Computed values

| Crystal | Case | Method | Remark | Result |
|---|---|---|---|---|
| regular Si-Si bond with added Cl near the SiO2/Si(001) interface (model 2) | 1.9 angstroms inside the silicon from interface 1 | HSE06 hybrid DFT | one site in one model; the defect moves or rebonds away from this site; includes a wider rearrangement of the stack; not checked against measurements | binding energy (positive if bound) relative to a free Cl atom (charge +1 before and after) 3.34 eV; binding energy (positive if bound) relative to a free Cl atom (Fermi level at the VBM of Si) 2.00 eV |
| an O vacancy with added Cl near the interface of amorphous Al2O3 on bixbyite In2O3(001) | 5.2 Å into the amorphous Al2O3 from interface 1 | HISS | one site in one model; the defect moves or rebonds away from this site; not checked against measurements | binding energy (positive if bound) relative to a free Cl atom (charge +1 before and after) 3.47 eV; binding energy (positive if bound) relative to a free Cl atom (Fermi level at the CBM of bixbyite In2O3) 3.47 eV |
| Ga dangling bond (backed by two As and one O) with added Cl near the interface of Al2O3 on cation-terminated In0.5Ga0.5As(001) | 0.4 Å beneath interface 1 in In0.5Ga0.5As, upper cation-terminated (001) In0.5Ga0.5As–Al2O3 interface | HISS | one site in one model; the site was built around H, so may be tight; a lower structure may be missing; not checked against measurements | binding energy (positive if bound) relative to a free Cl atom (charge 0 before and after) 3.99 eV; binding energy (positive if bound) relative to a free Cl atom (Fermi level at the VBM of In0.5Ga0.5As) 2.98 eV; binding energy (positive if bound) relative to a free Cl atom (Fermi level at mid-gap of In0.5Ga0.5As) 3.40 eV; binding energy (positive if bound) relative to a free Cl atom (Fermi level at the CBM of In0.5Ga0.5As) 3.82 eV |
| an O vacancy with added Cl near the interface of amorphous HfO2 on amorphous In2O3 | 2.0 Å into the amorphous HfO2 from interface 1 | r2SCAN meta-GGA | one site in one model; a lower structure may be missing; not checked against measurements | binding energy (positive if bound) relative to a free Cl atom (charge +2 before and after) 0.87 eV; binding energy (positive if bound) relative to a free Cl atom (Fermi level at the CBM of amorphous In2O3) 1.75 eV |
| model 2 of the a-SiO2/a-InGaZnO4 interface with a nearby O vacancy and added Cl | 3.2 Å into the a-InGaZnO4 from interface 1 | HISS | one site in one model; not checked against measurements | binding energy (positive if bound) relative to a free Cl atom (charge +1 before and after) 3.81 eV; binding energy (positive if bound) relative to a free Cl atom (Fermi level at the CBM of amorphous InGaZnO4) 2.90 eV |
| O-deficient site (V_O) with added Cl close to the a-Al2O3/a-InGa3Zn2O8 interface | 0.7 Å into the a-Al2O3 from interface 1 | HSE06 hybrid DFT | one site in one model; a lower structure may be missing; not checked against measurements | binding energy (positive if bound) relative to a free Cl atom (Fermi level at the VBM of amorphous InGa3Zn2O8) -0.38 eV; binding energy (positive if bound) relative to a free Cl atom (Fermi level at mid-gap of amorphous InGa3Zn2O8) 1.05 eV; binding energy (positive if bound) relative to a free Cl atom (Fermi level at the CBM of amorphous InGa3Zn2O8) 2.48 eV |
| O-deficient site (V_O) with added Cl close to the a-Al2O3/a-InGaZnO4 interface | 1.2 Å into the a-Al2O3 from interface 1 | HSE06 hybrid DFT | one site in one model; includes a wider rearrangement of the stack; a lower structure may be missing; not checked against measurements | binding energy (positive if bound) relative to a free Cl atom (Fermi level at the VBM of amorphous InGaZnO4) -0.24 eV; binding energy (positive if bound) relative to a free Cl atom (Fermi level at mid-gap of amorphous InGaZnO4) 1.07 eV; binding energy (positive if bound) relative to a free Cl atom (Fermi level at the CBM of amorphous InGaZnO4) 2.38 eV |
| O-deficient site (V_O) with added Cl close to the a-HfO2/a-InGa3Zn2O8 interface | 0.7 Å into the a-InGa3Zn2O8 from interface 1 | HISS | one site in one model; includes a wider rearrangement of the stack; not checked against measurements | binding energy (positive if bound) relative to a free Cl atom (charge +1 before and after) 3.92 eV |